First-principles data

[DFT-r2SCAN] PaBe₁₃ [Fm3̄c]: mean Bader basin volume (Pa) = 21.0 Å³, mean Bader basin volume (Be) = 8.6 Å³
[DFT-r2SCAN] K₆ZnO₄ [P6₃mc]: mean Bader basin volume (K) = 19.3 Å³, mean Bader basin volume (Zn) = 10.9 Å³, mean Bader basin volume (O) = 18.4 Å³
[r²SCAN+U] Sr₃LaV₂O₈ [Amm2]: mean Bader basin volume (Sr) = 16.0 Å³, mean Bader basin volume (La) = 18.4 Å³, mean Bader basin volume (V) = 7.1 Å³, mean Bader basin volume (O) = 13.3 Å³
[r²SCAN+rVV10] InSBr [P2₁/c]: mean Bader basin volume (In) = 15.8 Å³, mean Bader basin volume (S) = 29.6 Å³, mean Bader basin volume (Br) = 34.3 Å³
[r²SCAN+rVV10] C₁₄H₁₀Cl₄ [P2₁]: mean Bader basin volume (C) = 10.3 Å³, mean Bader basin volume (H) = 6.3 Å³, mean Bader basin volume (Cl) = 29.1 Å³
[DFT-r2SCAN] Zr3Al [Pm-3m]: mean Bader basin volume (Zr) = 19.8 Å³, mean Bader basin volume (Al) = 24.4 Å³
[DFT-r2SCAN] Rh₂TaIn [P4/mmm]: mean Bader basin volume (Rh) = 17.8 Å³, mean Bader basin volume (Ta) = 13.4 Å³, mean Bader basin volume (In) = 15.4 Å³
[r²SCAN+U] Na4FeAl3O8 [P1]: mean Bader basin volume (Na) = 8.7 Å³, mean Bader basin volume (Fe) = 9.8 Å³, mean Bader basin volume (Al) = 3.6 Å³, mean Bader basin volume (O) = 18.3 Å³
[DFT-r2SCAN] Na₂SnTeO₆ [P2₁/c]: mean Bader basin volume (Na) = 7.6 Å³, mean Bader basin volume (Sn) = 9.7 Å³, mean Bader basin volume (Te) = 8.3 Å³, mean Bader basin volume (O) = 13.5 Å³
[r²SCAN+U] double perovskite La₂CoIrO₆: mean Bader basin volume (La) = 17.4 Å³, mean Bader basin volume (Co) = 8.6 Å³, mean Bader basin volume (Ir) = 12.0 Å³, mean Bader basin volume (O) = 11.7 Å³
[r²SCAN+rVV10] BaIn₃Bi₂ [C2/m]: mean Bader basin volume (Ba) = 30.1 Å³, mean Bader basin volume (In) = 27.5 Å³, mean Bader basin volume (Bi) = 40.5 Å³
[DFT-r2SCAN] LaPt₆Ga₄ [P6̄m2]: mean Bader basin volume (La) = 20.0 Å³, mean Bader basin volume (Pt) = 19.8 Å³, mean Bader basin volume (Ga) = 11.4 Å³
[DFT-r2SCAN] FePd₄ [I4/m]: mean Bader basin volume (Fe) = 10.8 Å³, mean Bader basin volume (Pd) = 15.4 Å³
[r²SCAN+U] Mn₂Am₂O₇ [Fd3̄m]: mean Bader basin volume (Mn) = 7.5 Å³, mean Bader basin volume (Am) = 15.9 Å³, mean Bader basin volume (O) = 11.9 Å³
[DFT-r2SCAN] Ba7Ca [Fm-3m]: mean Bader basin volume (Ba) = 60.5 Å³, mean Bader basin volume (Ca) = 86.3 Å³
[DFT-r2SCAN] La₂SbO₅F [P2₁/c]: mean Bader basin volume (La) = 17.5 Å³, mean Bader basin volume (Sb) = 9.0 Å³, mean Bader basin volume (O) = 13.1 Å³, mean Bader basin volume (F) = 12.4 Å³